First-principles data

Formula	Space group	System	Method	Remark	Highest phonon wavenumber at q = 0 (without LO–TO splitting) [1/cm]
K4H2ClBr	P2/m, no. 10	at a pressure of 6 GPa	r2SCAN+D3(BJ)	without LO-TO splitting	871